First-principles data

We ran r2SCAN meta-GGA on a SrO(01-17) slab in P-3m1 and found that its adsorption energy of whole CH4 in r2SCAN is -0.26 eV.
When the (131) surface of ThNiGe2 in Cmcm is calculated with r2SCAN meta-GGA, the adsorption energy of whole CH4 in r2SCAN is -0.23 eV.
When a NdNiGe(112) slab in I41md is calculated with r2SCAN meta-GGA, the adsorption energy of whole CH4 in r2SCAN is -0.19 eV.
We ran r2SCAN meta-GGA on a SnIr2Te2S(001) slab in P21/c and found that its adsorption energy of whole CH4 in r2SCAN is -0.13 eV.